First-principles data

At the HSE06 level, Cd12Zn3SiSe16 in I-43m, cubic shows a calculated band gap Eg of 1.00 eV.

At the r2SCAN level, ThCoGe in Pnma shows a net spin moment of 0.32 Bohr magnetons per atom.

According to r2SCAN, a (11-3)-oriented ThRh3As2 surface in C2/m, monoclinic has a γ_surf of 1.23 J m-2.

At the optB86b-vdW level, silicon monotelluride in R3m, rhombohedral shows a net spin moment of 0.00 Bohr magnetons per atom.

According to r2SCAN, TeS4O14 in P21/c, monoclinic has a bulk modulus K of 12 GPa.

At the r2SCAN level, BaSi6N8 in Imm2, orthorhombic shows a bulk modulus K of 171 GPa.

According to r2SCAN, Zr4Al3C6 in P63/mmc has a shear modulus of 167 GPa and a Young's modulus (Y) of 396 GPa.

According to r2SCAN, the (111) surface of AuCu3-type ScIn3 in Pm-3m (remark: on (111), N next to Sc, H to In and Sc) has a r2SCAN NH3* dissociation barrier of 1.43 eV, a DFT-r2SCAN reaction barrier for NH3 dissociation starting from the free molecule and clean surface of 0.49 eV and a r2SCAN transition-state energy for NH3 dissociation of 0.492 eV.